DFT results

SiO2 (P41212), at 4 GPa by rSCAN => enthalpy with the P63/mmc phase taken as zero -99.34 meV/atom
CrSb (F-43m), at 10 GPa by SevenNet-0 (machine-learned potential) => enthalpy with the P63/mmc phase taken as zero 872.5 meV/atom